Simulation summary

formula; space group; system; functional; average nearest-neighbour interatomic distance [angstrom]; height difference between the highest and lowest nuclei in the film [angstrom]; shortest interatomic distance [angstrom]
HfWO4; Pmn21; (010) surface, 9.8 Å film; DFT (PBE); 1.974; 9.488; 1.951
trigonal CoNiCu intermetallic; P3m1; (11-20)-oriented surface, 6.2 Å slab; DFT (PBEsol); 2.369; 4.923; 2.303